First-principles data

Task: estimate the r2SCAN result for trigonal ScTlSnBr6 (P312, No. 149) (+1.5% axial strain along [1-100] at fixed cross-section).
Answer: average nearest-neighbor distance 2.777 Å, min. Sc–1NN distance 2.667 Å and maximum first-shell bond length around scandium 2.673 Å

Task: estimate the PBEsol result for tetragonal CoPd3 (P4/mmm, No. 123) (ε_biax = +2% in the (001) plane, all other strains zero).
Answer: average nearest-neighbor distance 2.639 Å, min. Co–1NN distance 2.602 Å and maximum first-shell bond length around cobalt 2.750 Å

Task: estimate the HSE06 result for monoclinic BiNbO4 (C2, No. 5) (using the BiVO4 cell parameters).
Answer: average nearest-neighbor distance 1.884 Å and average of the 4 shortest interatomic distances from the Nb site 1.840 Å

Task: estimate the r2SCAN result for MgScPtAu (F-43m) (on the lattice of MgScPtCu).
Answer: average nearest-neighbor distance 2.768 Å and average of the 8 shortest interatomic distances from the Au site 2.768 Å

Task: estimate the r2SCAN result for tetragonal CaZn4S5 (I-4m2, No. 119) (using the CaZn4Se5 cell parameters).
Answer: average nearest-neighbor distance 2.500 Å and average of the 4 shortest interatomic distances from the S site 2.533 Å

Q: What does r2SCAN give for hexagonal Sc4InAl (P-6m2, No. 187) (shear strain of +1.5% between the [0001] and [1-100] directions)?
A: The average nearest-neighbor distance is 2.923 Å, the min. Sc–1NN distance is 2.865 Å and the maximum first-shell bond length around scandium is 3.303 Å.

Q: What does r2SCAN give for trigonal CdHgZn2Se4 (P3m1, No. 156) (using the CdHgZn2S4 cell parameters)?
A: The average nearest-neighbor distance is 2.412 Å and the average of the 4 shortest interatomic distances from the Se site is 2.451 Å.

Task: estimate the r2SCAN result for tetragonal CaMnRhP2 (I-4m2, No. 119) (+1% axial strain along [100] at fixed cross-section).
Answer: average nearest-neighbor distance 2.447 Å, min. Mn–1NN distance 2.280 Å and maximum first-shell bond length around manganese 2.295 Å

Q: What does r2SCAN give for orthorhombic TaZr2TiN4 (Pmm2, No. 25) (using the HfZr2TiN4 cell parameters)?
A: The average nearest-neighbor distance is 2.221 Å and the average of the 6 shortest interatomic distances from the Ta site is 2.206 Å.

Task: estimate the r2SCAN result for orthorhombic V3Ag (Cmmm, No. 65) (using the Mo3Ag cell parameters).
Answer: average nearest-neighbor distance 2.630 Å and mean first-shell distance at the V site 2.875 Å

Task: estimate the HSE06 result for Mg4HgSe2Te3 (Imm2) (on the lattice of Mg4MnSe2Te3).
Answer: average nearest-neighbor distance 2.686 Å and average of the 4 shortest interatomic distances from the Hg site 2.805 Å

Task: estimate the r2SCAN+rVV10 result for monoclinic Co3NCl2I (Pm, No. 6).
Answer: average nearest-neighbor distance 2.060 Å, a-axis lattice constant 5.741 Å and mean first-shell distance at the Co site 1.812 Å

Task: estimate the r2SCAN result for trigonal CrHfAs2 (P-3m1, No. 164) (ε_biax = +2% in the (0001) plane, all other strains zero).
Answer: average nearest-neighbor distance 2.647 Å, min. Cr–1NN distance 2.613 Å and maximum first-shell bond length around chromium 2.613 Å

Task: estimate the r2SCAN result for orthorhombic BaN6 (Fddd, No. 70) (using the CaN6 cell parameters).
Answer: average nearest-neighbor distance 1.358 Å and average of the 8 shortest interatomic distances from the Ba site 2.615 Å

Task: estimate the r2SCAN result for orthorhombic HfTaB4 (Pmmm, No. 47) (using the HfZrB4 cell parameters).
Answer: average nearest-neighbor distance 2.048 Å and average of the 12 shortest interatomic distances from the Ta site 2.524 Å

Q: What does PBEsol give for CdZn3Te4 (R3m) (+4.5% uniaxial strain along [11-20], other dimensions held)?
A: The average nearest-neighbor distance is 2.668 Å, the min. Zn–1NN distance is 2.645 Å and the maximum first-shell bond length around zinc is 2.715 Å.